Calculations on the etch step (*N)2(*NH)Si(NH2) + HF(g) + HF(g) → (*N)(*NH)SiF(NH2) + *NH + HF(g) (HF breaking the Si-N back bond (to *N), with a second HF as the proton's relay) on NH2/NH-terminated a-Si3N4 (4.3 NH2 nm⁻², 4.3 NH nm⁻²) (initial coordination shell of the reacting Si: 4 N at 1.71, 1.71, 1.81 and 1.85 Å, scissile bond 1.81 Å, supercell area 1.16 nm²) with transition-state theory on HSE06-D3(BJ)//r²SCAN+rVV10 (remark: r2SCAN+rVV10 missed its lab check on barriers; a higher saddle may lie on the way; a proton is already shared or passed in the adsorbed state; its edge-sharing tetrahedra may be unusually reactive; one patch of a glass that a learned potential made; one site of one small amorphous model; the surface is metastable, as it has a lower form) yield a log10 of the elementary-step rate constant in s⁻¹ from the adsorbed state at T = 25 °C of -16.4, a log10 of the elementary-step rate constant in s⁻¹ from the adsorbed state at T = 250 °C of -4.0 and a log10 of the elementary-step rate constant in s⁻¹ from the adsorbed state at T = 600 °C of 2.6.
With transition-state theory on rev-vdW-DF2//r²SCAN+rVV10, we obtain for the reaction O-Ta(OEt)4* + H2O → O-Ta(OH)(OEt)3* + EtOH (co-reactant's ligand exchange; following O-H* + Ta(OEt)5 → O-Ta(OEt)4* + EtOH; the grafted Ta is bonded to one O and one OH of the surface) on (101) face of α-cristobalite (SiO2) bearing 4.9 single silanols (≡Si–OH) per square nanometre (simulation box cross-sectional area: 1.63 nm2) (remark: r2SCAN+rVV10 missed its lab check on barriers; the products lie above the transition state) a log10 surface reaction rate constant (s⁻¹, from the adsorbed state, 100 °C) of 9.5, a log10 surface reaction rate constant (s⁻¹, from the adsorbed state, 200 °C) of 10.1, a log10 surface reaction rate constant (s⁻¹, from the adsorbed state, 300 °C) of 10.5 and a log10 surface reaction rate constant (s⁻¹, from the adsorbed state, 400 °C) of 10.7.
Calculations on the reaction H* + H* → H2(g) (recombinative desorption) at facing atoms of two dimer rows (Ge-H and Ge-H) on clean Ge(001)-(2×1) apart from the reaction site (slab model with a 2.56 nm² lateral cell) with transition-state theory on r²SCAN+rVV10 (remark: this method missed its lab check on barriers) yield a log10 of k in 1/s for the activated step at a temperature of 300 °C of -1.9, a log10 of k in 1/s for the activated step at a temperature of 400 °C of 0.4 and a log10 of k in 1/s for the activated step at a temperature of 500 °C of 2.2.
With transition-state theory on r²SCAN+rVV10, we obtain for the reaction O-H* + (O)2InMe* → (O)3In* + CH4 (later ligand exchange; following O-H* + InMe3 → O-InMe2* + CH4 and then O-H* + O-InMe2* → (O)2InMe* + CH4; the grafted In is bonded to two O and one OH of the surface) on hydroxylated α-Al2O3(0001), with 15.3 bridging OH per nm² (1.37 nm² cell) (remark: this method missed its lab check on barriers) a log₁₀(k/s⁻¹) from the initial state at 100 °C of -13.6, a log₁₀(k/s⁻¹) from the initial state at 200 °C of -8.1, a log₁₀(k/s⁻¹) from the initial state at 300 °C of -4.5 and a log₁₀(k/s⁻¹) from the initial state at 400 °C of -1.9.
Calculations on the reaction CH2* → CH* + H* (decomposition of an adsorbed fragment; the group's H moves to a surface Si atom that is two bonds from its site) bridging the two atoms of one dimer (Si and Si) on otherwise clean Si0.5Ge0.5(001)-2×1 with its in-plane lattice constant fixed to that of Si (strain −2.0%) (slab model with a 2.36 nm² lateral cell) with transition-state theory on HSE06-D3(BJ)//r²SCAN+rVV10 (remark: r2SCAN+rVV10 missed its lab check on barriers; one random arrangement of the alloy) yield a log10 of k in 1/s for the activated step at a temperature of 400 °C of -3.1, a log10 of k in 1/s for the activated step at a temperature of 600 °C of 0.7, a log10 of k in 1/s for the activated step at a temperature of 800 °C of 3.0 and a log10 of k in 1/s for the activated step at a temperature of 1000 °C of 4.7.